Simulation summary

Q: What does r2SCAN+rVV10 give for the etch step (*Si)GeI3 + H(g) → *Si• + GeHI3(g) (H• breaking the last Ge-Si back bond, from the Ge side) on Si(111) with one H on each top Si atom (1.15 nm² cell) (remark: not checked against measurements)?
A: The E_ads before reaction (negative = bound) is -0.10 eV and the net reaction energy including product desorption, relative to the separated reactants is -0.58 eV.

Task: estimate the HSE06-D3(BJ)//r2SCAN+rVV10 with a ωB97M-V cluster correction result for the etch step (*O)2SiF2 + FNO(g) → (*O)SiF3 + *ONO (FNO breaking the Si-O back bond) on α-quartz SiO2(0001) with 9.7 F per nm² (1.44 nm² cell) (remark: not checked against measurements).
Answer: adsorption energy E_ads before reaction (negative = exothermic) -0.15 eV and ΔE (separated reactants → product) 0.39 eV